## FeMn$_{5}$ (P-62m, #189)
HSE06 hybrid DFT results
volume: 10 Å³/atom